| crystal | symmetry | functional | result |
|---|---|---|---|
| MgHfPdAg | F-43m | r2SCAN meta-GGA | states at the Fermi level per eV per atom of its element (Hf 5d) 1.37; states at the Fermi level per eV per atom of its element (Pd 4d) 0.22; states at the Fermi level per eV per atom of its element (Ag 4d) 0.094 |
| Sr2AuZn | Amm2 | r2SCAN meta-GGA | states at the Fermi level per eV per atom of its element (Sr 4d) 0.70; states at the Fermi level per eV per atom of its element (Au 5d) 0.043; states at the Fermi level per eV per atom of its element (Zn 3d) 0.005 |
| TaNiIr2 | P4/mmm | r2SCAN meta-GGA | states at the Fermi level per eV per atom of its element (Ta 5d) 0.13; states at the Fermi level per eV per atom of its element (Ni 3d) 0.40; states at the Fermi level per eV per atom of its element (Ir 5d) 0.37 |
| Zr2Rh3Al9 | C2/c | r2SCAN meta-GGA | states at the Fermi level per eV per atom of its element (Zr 4d) 0.52; states at the Fermi level per eV per atom of its element (Rh 4d) 0.10; states at the Fermi level per eV per atom of its element (Al 3p) 0.049 |